Calculated properties

Cl₆PuV (C2/m, monoclinic); r2SCAN+U+rVV10; Fermi-level DOS projected onto Pu 6d orbitals (per eV per Pu atom) 0.024; Fermi-level DOS projected onto Pu 5f orbitals (per eV per Pu atom) 2.68; Fermi-level DOS projected onto V 3d orbitals (per eV per V atom) 1.33; Fermi-level DOS projected onto Cl 3p orbitals (per eV per Cl atom) 0.043
CaCl₅CsMn (C2/c, monoclinic); r2SCAN+U+rVV10; mean Bader atomic volume of cesium 38.4 Å3; mean Bader atomic volume of calcium 13.2 Å3; mean Bader atomic volume of manganese 14.3 Å3; mean Bader atomic volume of chlorine 36.2 Å3
BaO₈P₂Th (C2, monoclinic); r2SCAN; valence-band separation E_v1 − E_v2 0.07 eV
Nb₂O₆Sr (Pbam, orthorhombic); r2SCAN; electron DOS effective mass 1.1 m_0; 300 K effective density of conduction-band states N_C 2.8e+19 per cm³; splitting between the lowest and second-lowest conduction bands 0.23 eV; hole effective mass m_p* 2.4 m_0; density-of-states mass m_d* for holes 3.2 m_0; hole effective density of states (Nv) at room temperature 1.4e+20 per cm³